## NiMnCaP₂ (I4̄m2, no. 119)
HSE06 results
remark: doubtful: it includes the strain energy of another functional's geometry
energy of formation: -0.50 eV per atom

## Ba3Ag2Au2In2 (Cm)
TM results
remark: doubtful: it includes the strain energy of another functional's geometry
energy of formation: -0.37 eV per atom

## Al₂Se₂Te (I4₁md, no. 109)
r²SCAN+D3(BJ) results
remark: doubtful: it includes the strain energy of another functional's geometry
energy of formation: -0.85 eV per atom

## Ti2TeSe6 (C2/m), sheet, 1 layer
rVV10 results
energy of formation: -0.58 eV per atom

## K2PbSeTe (P21/m)
PBEsol results
energy of formation: -0.80 eV per atom

## KO3I (P21/m)
SCAN results
remark: doubtful: it includes the strain energy of another functional's geometry
energy of formation: -1.11 eV per atom
lab value: formation enthalpy = -508.2 kJ/mol (monoclinic, 298 K)

## RuNb₃Ta₅ (Imm2, no. 44)
PBEsol results
energy of formation: -0.12 eV per atom

## Zn₂NbMg (P4/mmm, no. 123)
HSE06 results
remark: doubtful: it includes the strain energy of another functional's geometry
energy of formation: -0.07 eV per atom

## In₅La₃ (Cmcm, no. 63)
mBEEF results
remark: doubtful: it includes the strain energy of another functional's geometry
energy of formation: -0.67 eV per atom

## Hg₂CdS₃ (Imm2, no. 44)
MS-B86bl results
remark: doubtful: it includes the strain energy of another functional's geometry
energy of formation: -0.23 eV per atom

## Cs5KH4F2 (C2/m)
HSE06 results
energy of formation: -1.02 eV per atom

## CoIrGe₂ (P4/mmm, no. 123)
r2SCAN results
remark: doubtful: it includes the strain energy of another functional's geometry
energy of formation: 0.10 eV per atom

## InTi₈ (I4/mmm, no. 139)
HSE06 results
remark: doubtful: it includes the strain energy of another functional's geometry
energy of formation: -0.05 eV per atom

## Pd₃AsSe (C2/m, no. 12)
PET-OMAD-S (machine-learned potential) results
energy of formation: -0.27 eV per atom

## NiCoSi₂ (P2₁, no. 4)
PET-OMat-S (machine-learned potential) results
energy of formation: -0.52 eV per atom

## IrZr₂P (P2₁/m, no. 11)
PET-OMAD-S (machine-learned potential) results
energy of formation: -1.13 eV per atom

## Ru4RhAl5 (P4/mmm)
PBEsol results
energy of formation: -0.73 eV per atom

## InScSe₃ (Cmc2₁, no. 36)
r²SCAN+D3(BJ) results
energy of formation: -1.27 eV per atom

## ZnSnPBi (Cc, no. 9)
rev-vdW-DF2 results
remark: doubtful: it includes the strain energy of another functional's geometry
energy of formation: -0.03 eV per atom

## AlAu₆MgBa₂ (R3̄m, no. 166)
PBEsol results
energy of formation: -0.55 eV per atom

## AlV₂N (P6₃/mmc, no. 194)
r2SCAN results
energy of formation: -0.89 eV per atom

## MgRh4Zn3 (R-3m)
LDA results
remark: doubtful: it includes the strain energy of another functional's geometry
energy of formation: -0.41 eV per atom

## HgMg₂Se₂Te (Cmc2₁, no. 36)
SevenNet-0 (machine-learned potential) results
energy of formation: -0.82 eV per atom

## Co2Pt2Ni3 (C2/m)
PBEsol results
energy of formation: -0.06 eV per atom